Simulation summary

Crystal; Symmetry; System; Theory; Remark; Result; experimental value
zinc-blende BeSe; F-43m, #216; -1.5% equibiaxial strain in (001); rSCAN; -; "harmonic average of the effective mass of holes over crystal directions 0.363 m_0; energy relative to the unstrained structure 3.810 meV per atom; average in-plane stress (tensile positive) -2.344 GPa"; -
B2NP; P3m1; -0.75% biaxial strain in the (0001) plane; PBE; doubtful: the gap is so narrow that the bands may be inverted; harmonic average of the effective mass of holes over crystal directions 0.317 m_0; -
PtS; P42/mmc, #131; -2.25% [001] uniaxial strain; LDA; doubtful; harmonic average of the effective mass of holes over crystal directions 0.343 m_0; -
B1 CaSe; -; +2.25% [001] uniaxial strain; optB88-vdW; -; "harmonic average of the effective mass of holes over crystal directions 0.400 m_0; energy relative to the unstrained structure 4.135 meV per atom; tension-positive uniaxial stress 2.170 GPa"; -
YGaN2; P-4m2, #115; -3% equibiaxial strain in (001); LDA; -; harmonic average of the effective mass of holes over crystal directions 1.260 m_0; -
beta-cristobalite SiO2; I-42d, #122; at a pressure of 8 GPa; mBJ; -; harmonic average of the effective mass of holes over crystal directions 6.830 m_0; -
rock-salt NaH; -; -; PBEsol+D3; -; harmonic average of the effective mass of holes over crystal directions 1.380 m_0; -
InP; -; at a pressure of 6 GPa; r2SCAN; -; harmonic average of the effective mass of holes over crystal directions 0.196 m_0; InP (zincblende, F-43m) at ambient pressure: hole mass 0.6 m_e
SrMg2Sb2; P-3m1, #164; fixed CaMg2Sb2 cell; rev-vdW-DF2; -; harmonic average of the effective mass of holes over crystal directions 0.201 m_0; -
BN; F-43m, #216; -1.2% [110] uniaxial strain; non-SCC DFTB (tight binding); -; "harmonic average of the effective mass of holes over crystal directions 0.634 m_0; energy relative to the unstrained structure 1.966 meV per atom; tension-positive uniaxial stress -8.436 GPa"; -
ordered Mg0.5Zn0.5Se; R-3m, #166; strained +3.38% in shear between [11-20] and [0001]; GLLB-SC; doubtful; harmonic average of the effective mass of holes over crystal directions 0.563 m_0; -
Al3P2Sb; I-4m2; -; PW91+SOC; -; harmonic average of the effective mass of holes over crystal directions 0.266 m_0; -
wurtzite ZnO; P63mc; -1% biaxial strain in the (0001) plane; PBE; -; "harmonic average of the effective mass of holes over crystal directions 0.402 m_0; energy relative to the unstrained structure 1.744 meV per atom; average in-plane stress (tensile positive) -2.209 GPa"; unstrained ZnO (P63mc): hole mass 0.59 m_e (overall value)
SrGaSiH; P3m1; -1% biaxial strain in the (0001) plane; PBEsol; doubtful; harmonic average of the effective mass of holes over crystal directions 0.589 m_0; -
NaCl-type CaS; -; uniaxial [001] strain of +2.4%, laterally clamped; WC; -; harmonic average of the effective mass of holes over crystal directions 0.482 m_0; -
Al4AsP3; P-4m2; -; LDA; -; harmonic average of the effective mass of holes over crystal directions 0.325 m_0; -
BaAlGeH; P3m1, #156; -; LDA (VWN); doubtful; harmonic average of the effective mass of holes over crystal directions 0.590 m_0; -
ordered Mg3Sb1.5As0.5; Cm, #8; -; LDA; doubtful: the gap is so narrow that the bands may be inverted; harmonic average of the effective mass of holes over crystal directions 0.158 m_0; -
GaP; -; +1.2% equibiaxial strain in (001); PBE+D3(BJ); -; "harmonic average of the effective mass of holes over crystal directions 0.196 m_0; energy relative to the unstrained structure 2.536 meV per atom; average in-plane stress (tensile positive) 1.549 GPa"; unstrained GaP (F-43m): hole mass 0.6 m_e (single value)
ordered Mg0.5Zn0.5O; P-6m2, #187; -2% equibiaxial strain in (0001); PBEsol+U; -; "harmonic average of the effective mass of holes over crystal directions 1.088 m_0; energy relative to the unstrained structure 7.924 meV per atom; average in-plane stress (tensile positive) -5.933 GPa"; -
zinc-blende CdTe; F-43m; -2.4% biaxial strain in the (001) plane; PBE+D3(BJ)+SOC; -; harmonic average of the effective mass of holes over crystal directions 0.091 m_0; unstrained CdTe (zincblende, F-43m): hole mass 0.75 m_e (300 K)
ScAlN2; R3m; +0.8% uniaxial strain along [1-100]; PBEsol; doubtful; harmonic average of the effective mass of holes over crystal directions 2.141 m_0; -
antifluorite Rb2Se; Fm-3m; -0.75% biaxial strain in the (001) plane; revTPSS; doubtful; harmonic average of the effective mass of holes over crystal directions 2.633 m_0; -
rhombohedral Al4C3; R-3m; at 20 GPa; r2SCAN; -; harmonic average of the effective mass of holes over crystal directions 0.825 m_0; -